Er6Zn23Ge (Fm-3m, no. 225) by r2SCAN -> B_0 88 GPa